Calculated properties

With AMSET without the carriers' screening of phonons (r2SCAN's bands fitted to HSE06's, with spin-orbit coupling), we obtain for Zn2AuInSn2Te8 (P-4) (temperature: 600, bands: hse06, carriers: electrons, doping: 19) an AMSET-predicted Seebeck coefficient α at 600 K for 10¹⁹ cm⁻³ electron doping of -362 μV/K, a maximum n-type power factor at 600 K (AMSET) of 23.5 μW/(cm K²), a maximum n-type power factor along the best axis at 600 K (AMSET) of 32.1 μW/(cm K²), a ratio of the maximum n-type power factor along the best axis to the worst-axis power factor at the same carrier concentration (AMSET, 600 K) of 4.7 and a zT_max (n-type, 600 K, assumed κ_lat) of 0.93.
With AMSET without the carriers' screening of phonons (r2SCAN's bands fitted to HSE06's, with spin-orbit coupling), we obtain for magnesium telluride (MgTe) (Fm-3m, No. 225) (temperature: 600, bands: hse06, carriers: electrons, doping: 19) an AMSET-predicted Seebeck coefficient α at 600 K for 10¹⁹ cm⁻³ electron doping of -292 μV/K, a maximum n-type power factor at 600 K (AMSET) of 9.9 μW/(cm K²), a maximum n-type power factor along the best axis at 600 K (AMSET) of 9.9 μW/(cm K²), a ratio of the maximum n-type power factor along the best axis to the worst-axis power factor at the same carrier concentration (AMSET, 600 K) of 1.0 and a zT_max (n-type, 600 K, assumed κ_lat) of 0.41.
With AMSET without the carriers' screening of phonons (r2SCAN's bands fitted to HSE06's, with spin-orbit coupling), we obtain for RuSbAs (P21/c) (temperature: 600, bands: hse06, carriers: electrons, doping: 19) an AMSET-predicted Seebeck coefficient α at 600 K for 10¹⁹ cm⁻³ electron doping of -400 μV/K, a maximum n-type power factor at 600 K (AMSET) of 33.1 μW/(cm K²), a maximum n-type power factor along the best axis at 600 K (AMSET) of 49.7 μW/(cm K²), a ratio of the maximum n-type power factor along the best axis to the worst-axis power factor at the same carrier concentration (AMSET, 600 K) of 3.9 and a zT_max (n-type, 600 K, assumed κ_lat) of 1.08.
With AMSET without the carriers' screening of phonons (r2SCAN's bands fitted to HSE06's, with spin-orbit coupling), we obtain for BiInSe (bismuth indium selenide) (Pnma, No. 62) (temperature: 600, bands: hse06, carriers: electrons, doping: 19) an AMSET-predicted Seebeck coefficient α at 600 K for 10¹⁹ cm⁻³ electron doping of -201 μV/K, a maximum n-type power factor at 600 K (AMSET) of 13.2 μW/(cm K²), a maximum n-type power factor along the best axis at 600 K (AMSET) of 19.6 μW/(cm K²), a ratio of the maximum n-type power factor along the best axis to the worst-axis power factor at the same carrier concentration (AMSET, 600 K) of 2.0 and a zT_max (n-type, 600 K, assumed κ_lat) of 0.58.
Calculations on NbSe2I2 (C2/m, No. 12) (temperature: 600, bands: hse06, carriers: electrons, doping: 19) with AMSET without the carriers' screening of phonons (r2SCAN's bands fitted to HSE06's, with spin-orbit coupling) yield an AMSET-predicted Seebeck coefficient α at 600 K for 10¹⁹ cm⁻³ electron doping of -500 μV/K, a maximum n-type power factor at 600 K (AMSET) of 12.2 μW/(cm K²), a maximum n-type power factor along the best axis at 600 K (AMSET) of 27.3 μW/(cm K²), a ratio of the maximum n-type power factor along the best axis to the worst-axis power factor at the same carrier concentration (AMSET, 600 K) of 11.8 and a zT_max (n-type, 600 K, assumed κ_lat) of 0.54.
With AMSET without the carriers' screening of phonons (r2SCAN's bands fitted to HSE06's, with spin-orbit coupling), we obtain for antimonselite (diantimony triselenide) (temperature: 600, bands: hse06, carriers: electrons, doping: 19) an AMSET-predicted Seebeck coefficient α at 600 K for 10¹⁹ cm⁻³ electron doping of -376 μV/K.
Calculations on PbSnS2 (lead tin sulfide) (P21/m, No. 11) (temperature: 600, bands: hse06, carriers: electrons, doping: 19) with AMSET without the carriers' screening of phonons (r2SCAN's bands fitted to HSE06's, with spin-orbit coupling) yield an AMSET-predicted Seebeck coefficient α at 600 K for 10¹⁹ cm⁻³ electron doping of -306 μV/K, a maximum n-type power factor at 600 K (AMSET) of 20.0 μW/(cm K²), a maximum n-type power factor along the best axis at 600 K (AMSET) of 37.7 μW/(cm K²), a ratio of the maximum n-type power factor along the best axis to the worst-axis power factor at the same carrier concentration (AMSET, 600 K) of 3.8 and a zT_max (n-type, 600 K, assumed κ_lat) of 0.58.
Calculations on AgMgAuSiTe4 (I-4) (temperature: 600, bands: hse06, carriers: electrons, doping: 19) with AMSET without the carriers' screening of phonons (r2SCAN's bands fitted to HSE06's, with spin-orbit coupling) yield an AMSET-predicted Seebeck coefficient α at 600 K for 10¹⁹ cm⁻³ electron doping of -185 μV/K, a maximum n-type power factor at 600 K (AMSET) of 5.9 μW/(cm K²), a maximum n-type power factor along the best axis at 600 K (AMSET) of 7.1 μW/(cm K²), a ratio of the maximum n-type power factor along the best axis to the worst-axis power factor at the same carrier concentration (AMSET, 600 K) of 2.1 and a zT_max (n-type, 600 K, assumed κ_lat) of 0.27.
With AMSET without the carriers' screening of phonons (r2SCAN's bands fitted to HSE06's, with spin-orbit coupling), we obtain for CuPdSe2Cl (Pnma, No. 62) (temperature: 600, bands: hse06, carriers: electrons, doping: 19) an AMSET-predicted Seebeck coefficient α at 600 K for 10¹⁹ cm⁻³ electron doping of -464 μV/K, a maximum n-type power factor at 600 K (AMSET) of 17.3 μW/(cm K²), a maximum n-type power factor along the best axis at 600 K (AMSET) of 27.2 μW/(cm K²), a ratio of the maximum n-type power factor along the best axis to the worst-axis power factor at the same carrier concentration (AMSET, 600 K) of 2.7 and a zT_max (n-type, 600 K, assumed κ_lat) of 0.78.
Calculations on Ag2In2Te3Se (C2, No. 5) with AMSET without the carriers' screening of phonons (r2SCAN's bands fitted to HSE06's, with spin-orbit coupling) yield an AMSET-predicted Seebeck coefficient α at 600 K for 10¹⁹ cm⁻³ electron doping of -121 μV/K and a Fröhlich scattering rate for electrons in the pristine material at 600 K of 35.5 per ps.
With AMSET without the carriers' screening of phonons (r2SCAN's bands fitted to HSE06's, with spin-orbit coupling), we obtain for GeSiTe3 (R-3, No. 148) (temperature: 600, bands: hse06, carriers: electrons, doping: 19) an AMSET-predicted Seebeck coefficient α at 600 K for 10¹⁹ cm⁻³ electron doping of -449 μV/K, a maximum n-type power factor along the best axis at 600 K (AMSET) of 46.3 μW/(cm K²) and a ratio of the maximum n-type power factor along the best axis to the worst-axis power factor at the same carrier concentration (AMSET, 600 K) of 6.4.
With AMSET without the carriers' screening of phonons (r2SCAN's bands fitted to HSE06's, with spin-orbit coupling), we obtain for Cu2AuTaTe4 (copper gold tantalum telluride) (P-42m, No. 111) (temperature: 600, bands: hse06, carriers: electrons, doping: 19) an AMSET-predicted Seebeck coefficient α at 600 K for 10¹⁹ cm⁻³ electron doping of -420 μV/K, a maximum n-type power factor at 600 K (AMSET) of 17.2 μW/(cm K²), a maximum n-type power factor along the best axis at 600 K (AMSET) of 23.3 μW/(cm K²), a ratio of the maximum n-type power factor along the best axis to the worst-axis power factor at the same carrier concentration (AMSET, 600 K) of 4.1 and a zT_max (n-type, 600 K, assumed κ_lat) of 0.69.